Simulation summary

Ti-Nb compound TiNb2 (I4/mmm), Ta substitutional on Ti (Ta_Ti), 1 in 9
functional: r2SCAN meta-GGA
near-Fermi-level density of states (DOS, window half-width ≈ 0.4 eV): 1.511 states/eV per atom

titanium manganese gallium carbide (TiMnGaC) (P-6m2), Si substitutional on C (Si_C), 1 in 8
functional: HSE06 hybrid DFT
near-Fermi-level density of states (DOS, window half-width ≈ 0.4 eV): 0.274 states/eV per atom
spin polarization near the Fermi level: -15.22 %
M_tot per cell: 26.92 Bohr magnetons
largest atomic spin magnetic moment: 3.822 Bohr magnetons

W-Pt-Al compound W2PtAl3 (R-3m)
functional: vdW-DF3-opt2
near-Fermi-level density of states (DOS, window half-width ≈ 0.4 eV): 0.405 states/eV per atom

Y-Pt-Zn compound Y2PtZn5 (P2_1/m)
functional: r2SCAN+D3(BJ)-ATM+SOC
near-Fermi-level density of states (DOS, window half-width ≈ 0.4 eV): 0.465 states/eV per atom

Nb-Ru compound NbRu3 (I4/mmm), Ir substitutional on Ru (Ir_Ru) (site 2 of 2), 1 in 24
functional: MS-B86bl
near-Fermi-level density of states (DOS, window half-width ≈ 0.4 eV): 1.010 states/eV per atom

Mo-Al compound MoAl12 (Im-3), neutral Al on the Mo site (Al_Mo), 52-atom cell
functional: r2SCAN meta-GGA
near-Fermi-level density of states (DOS, window half-width ≈ 0.4 eV): 0.292 states/eV per atom

La2IrPt3Si4 (P-4m2)
functional: DFT (PBEsol)
near-Fermi-level density of states (DOS, window half-width ≈ 0.4 eV): 0.483 states/eV per atom

Si6C5Ge (Pm), B substitutional on C (B_C) (site 3 of 5), 1 in 10
functional: r2SCAN meta-GGA
near-Fermi-level density of states (DOS, window half-width ≈ 0.4 eV): 0.038 states/eV per atom